{"compound": "titanium dioxide-II", "space_group": "Pbcn, #60", "method": "r²SCAN+rVV10", "density [g/cm³]": 4.35, "cohesive energy [eV/atom]": 6.92, "lab value": "density 4.39 g/cm³ (srilankite); TiO2 (rutile, P42/mnm): cohesive energy 458 kcal/mol"}
{"compound": "MgLi3NCl2", "space_group": "R3m, #160", "method": "r2SCAN", "density [g/cm³]": 2.11}
{"compound": "HgGeSe3", "space_group": "C222, #21", "method": "r²SCAN+rVV10", "density [g/cm³]": 6.23, "energy above competing phases [meV/atom]": 29, "cohesive energy [eV/atom]": 2.84}
{"compound": "NaTiO5P", "space_group": "Cc, #9", "method": "r2SCAN", "density [g/cm³]": 3.35, "energy above competing phases [meV/atom]": -16, "cohesive energy [eV/atom]": 5.73}
{"compound": "ScTlOF2", "space_group": "P4/mmm, #123", "method": "r2SCAN", "density [g/cm³]": 6.87, "energy above competing phases [meV/atom]": 105, "cohesive energy [eV/atom]": 5.24}
{"compound": "Y-Pt-Al compound YPt2Al2", "space_group": "P4/nmm, #129", "method": "r2SCAN", "density [g/cm³]": 9.74, "energy above competing phases [meV/atom]": 2, "cohesive energy [eV/atom]": 5.74, "states at Fermi level [per eV per atom]": 0.57}
{"compound": "cesium tantalum selenide (Cs3TaSe4)", "space_group": "Pnma, #62", "method": "r²SCAN+rVV10", "density [g/cm³]": 4.79, "energy above competing phases [meV/atom]": -175, "cohesive energy [eV/atom]": 4.09}
{"compound": "Li-Bi compound LiBi2", "space_group": "I4/mmm, #139", "method": "r2SCAN", "density [g/cm³]": 8.86, "energy above competing phases [meV/atom]": 92, "cohesive energy [eV/atom]": 2.24, "states at Fermi level [per eV per atom]": 0.35}
{"compound": "rubidium zinc telluride (Rb2Zn3Te4)", "space_group": "C222, #21", "method": "r²SCAN+rVV10", "density [g/cm³]": 5.11, "energy above competing phases [meV/atom]": 19, "cohesive energy [eV/atom]": 2.66}
{"compound": "CuNbBr3Cl3", "space_group": "R3", "method": "r²SCAN+D4", "density [g/cm³]": 3.79}
{"compound": "Cu6SnWS8", "space_group": "F-43m", "method": "r2SCAN", "density [g/cm³]": 4.95, "energy above competing phases [meV/atom]": -20, "cohesive energy [eV/atom]": 4.13, "lab value": "density 4.934 g/cm³ (kiddcreekite, cubic, X-ray density)"}
{"compound": "SrLaNi4P4", "space_group": "Cmmm", "method": "r2SCAN", "density [g/cm³]": 5.93, "energy above competing phases [meV/atom]": 25, "cohesive energy [eV/atom]": 4.75, "states at Fermi level [per eV per atom]": 0.69}
{"compound": "In2CuTe3Br", "space_group": "P1, #1", "method": "r²SCAN+rVV10", "density [g/cm³]": 5.45, "energy above competing phases [meV/atom]": 72, "cohesive energy [eV/atom]": 3.04}
{"compound": "KBa2Bi3O9", "space_group": "P-3m1", "method": "HSE06", "density [g/cm³]": 7.57}
{"compound": "GaAg2Se2I", "space_group": "I-4m2, #119", "method": "r²SCAN+rVV10", "density [g/cm³]": 5.79, "energy above competing phases [meV/atom]": 54, "cohesive energy [eV/atom]": 3.08}
{"compound": "HI (hydrogen iodide)", "space_group": "C2/c, #15", "method": "r²SCAN+rVV10", "density [g/cm³]": 3.82, "cohesive energy [eV/atom]": 1.89, "lab value": "HI (phase not stated): density 3.58 g/cm³ (corrected to 0 K)"}
{"compound": "lead bismuth oxide (Pb2BiO2)", "space_group": "P21/m, #11", "method": "rev-vdW-DF2", "density [g/cm³]": 8.66, "energy above competing phases [meV/atom]": 31}
{"compound": "PbF4 (lead tetrafluoride)", "space_group": "I4/mmm, #139", "method": "r2SCAN", "density [g/cm³]": 6.40, "energy above competing phases [meV/atom]": 20, "cohesive energy [eV/atom]": 3.31, "lab value": "density 6.7 g/cm³, cohesive energy 3.02 eV per atom (heats of formation)"}
{"compound": "AlVO4", "space_group": "Imma", "method": "r2SCAN", "density [g/cm³]": 4.12, "cohesive energy [eV/atom]": 6.08}
{"compound": "Pd-Cu-Al compound PdCu4Al2", "space_group": "R-3m, #166", "method": "PBEsol", "density [g/cm³]": 7.82, "states at Fermi level [per eV per atom]": 0.31}
{"compound": "Sn2Cs3Sb2Br", "space_group": "I4cm, #108", "method": "r²SCAN+rVV10", "density [g/cm³]": 4.48, "energy above competing phases [meV/atom]": 29, "cohesive energy [eV/atom]": 2.87}
{"compound": "half-Heusler lithium zinc phosphide", "method": "r2SCAN", "density [g/cm³]": 3.69, "energy above competing phases [meV/atom]": -132, "cohesive energy [eV/atom]": 2.80}
{"compound": "bismuth scandium oxide (Bi3ScO6)", "space_group": "R-3, #148", "method": "r2SCAN", "density [g/cm³]": 7.94, "energy above competing phases [meV/atom]": 59, "cohesive energy [eV/atom]": 4.66}
{"compound": "rubidium sodium lutetium fluoride (Rb2NaLuF6)", "space_group": "Fm-3m, #225", "method": "r2SCAN", "density [g/cm³]": 4.77, "energy above competing phases [meV/atom]": -16, "cohesive energy [eV/atom]": 4.79}
{"compound": "LiMgGa", "space_group": "P3m1", "method": "r2SCAN", "density [g/cm³]": 3.19, "energy above competing phases [meV/atom]": 64, "cohesive energy [eV/atom]": 2.24, "states at Fermi level [per eV per atom]": 0.24}
{"compound": "antiperovskite TlTi3N", "method": "r2SCAN", "density [g/cm³]": 8.07, "energy above competing phases [meV/atom]": 38, "cohesive energy [eV/atom]": 5.05, "states at Fermi level [per eV per atom]": 0.43}
{"compound": "thallium calcium chloride (TlCa6Cl13)", "space_group": "R-3, #148", "method": "r2SCAN", "density [g/cm³]": 2.40, "energy above competing phases [meV/atom]": 78, "cohesive energy [eV/atom]": 4.09}
{"compound": "AlGeI4Br2", "space_group": "I-42m", "method": "r²SCAN+rVV10", "density [g/cm³]": 2.71, "energy above competing phases [meV/atom]": 278, "cohesive energy [eV/atom]": 2.48}
{"compound": "BiAl3Zn2Ba4K", "space_group": "P3m1, #156", "method": "r2SCAN", "density [g/cm³]": 4.71, "energy above competing phases [meV/atom]": 34, "cohesive energy [eV/atom]": 2.71, "states at Fermi level [per eV per atom]": 0.20}
{"compound": "Cu2TeI", "space_group": "P4mm, #99", "method": "r²SCAN+rVV10", "density [g/cm³]": 6.32, "energy above competing phases [meV/atom]": 19, "cohesive energy [eV/atom]": 3.17, "states at Fermi level [per eV per atom]": 0.32}
{"compound": "barium oxide (Ba2O)", "space_group": "Ibam, #72", "method": "HSE06", "density [g/cm³]": 3.20}
{"compound": "calcium lutetium beryllium boride (CaLuBe2B2)", "space_group": "P-6m2, #187", "method": "r2SCAN", "density [g/cm³]": 5.06, "energy above competing phases [meV/atom]": 360, "cohesive energy [eV/atom]": 4.46, "states at Fermi level [per eV per atom]": 0.44}